DFT results

1. trigonal ordered Ge₀.₅Si₀.₅ (space group No. 151): HSE calculated minimum direct band gap 2.36 eV, calculated fundamental gap including spin–orbit effects 1.90 eV; vs measured: Ge0.5Si0.5 (alloy, amorphous): optical gap 1.45 eV (film, hydrogenated a-Si,Ge:H, about 50 at.% Ge, glow discharge, Tauc plot)
2. cubic Hg₄Ni (space group No. 229): r2SCAN+rVV10 mean atomic volume 21.9 Å³ per atom